{"formula": "Bi2Se3", "sg": "R-3", "xc": "HSE", "calculated electronic band gap [eV]": 1.28, "experiment": "Bi2Se3 (tetradymite, R-3m): band gap 0.27 eV (298 K)"}
{"formula": "intermetallic Nb3W2", "sg": "I4/mmm", "xc": "r²SCAN", "D_calc [g/cm^3]": 12.60, "nearest-neighbor distance averaged over all atoms [Å]": 2.785, "a-axis lattice constant [Å]": 3.238, "c-axis lattice parameter [Å]": 16.25, "mean first-shell distance at the Nb site [Å]": 2.960}
{"formula": "uranium cobalt germanide (UCoGe)", "sg": "P6_3/mmc", "xc": "DFT-LDA", "ΔEf [eV per atom]": -0.29}
{"formula": "intermetallic BaMg2LaFe", "sg": "P4/mmm", "xc": "GGA-PBEsol", "atomic volume [Å^3/atom]": 27.3}
{"formula": "GaAuSTe", "sg": "Cc", "xc": "r²SCAN", "bulk modulus B [GPa]": 27}
{"formula": "intermetallic Ba3Mg2Cu2Bi4", "sg": "P-3m1", "case": "-2% biaxial strain parallel to (0001)", "xc": "r²SCAN", "atomic volume [Å^3/atom]": 31.4}
{"formula": "Mg2Al2Te5", "sg": "P-3m1", "xc": "optB88-vdW", "harmonic mean of the directional hole effective masses [m_0]": 0.575}
{"formula": "intermetallic TiCoCu", "sg": "I4mm", "case": "under 7.5 GPa pressure", "xc": "r²SCAN", "calculated electronic band gap [eV]": 0.00}
{"formula": "gadolinium cobalt lead silicide (GdCoPbSi2)", "sg": "Aem2", "xc": "PET-OMat-S (machine-learned potential)", "shear sound speed (polycrystalline) [km s⁻¹]": 2.015, "elastic-constant Debye temperature TD [K]": 249.8}
{"formula": "intermetallic TaWRh4Ni2", "sg": "Amm2", "xc": "HSE", "calculated electronic band gap [eV]": 0.00}
{"formula": "intermetallic BaIr", "sg": "Pnma", "xc": "GGA-PBEsol", "ΔEf [eV per atom]": -0.08}
{"formula": "C12H4I4O2S4", "sg": "P-1", "case": "under 4 GPa pressure", "xc": "r2SCAN+rVV10", "min. optical phonon freq. at Γ (imag. as negative) [1/cm]": 51.32}
{"formula": "magnesium nickel silicide (Mg2Ni2Si3)", "sg": "C2/m", "case": "under 8 GPa pressure", "xc": "MACE-MPA-0 (machine-learned potential)", "atomic volume [Å^3/atom]": 13.3}
{"formula": "tungsten hafnium vanadium nitride (W2HfVN4)", "sg": "R3m", "xc": "SevenNet-l3i5 (machine-learned potential)", "remark": "doubtful: it relaxed to a cell whose proportions differ from the given one's by over 8%; without LO-TO splitting", "highest phonon wavenumber at q = 0 (without LO–TO splitting) [1/cm]": 648}
{"formula": "Ge2Mg2S3Te", "sg": "Cm", "xc": "GGA-PBEsol", "harmonic mean of the directional hole effective masses [m_0]": 0.313}
{"formula": "intermetallic PtCoNi2Al4", "sg": "Amm2", "xc": "GGA-PBEsol", "density of states within about 0.2 eV of the Fermi energy [states/eV per atom]": 0.466, "degree of spin polarisation around EF [%]": -4.43, "largest single-site spin moment (m_max) [μ_B]": 0.387}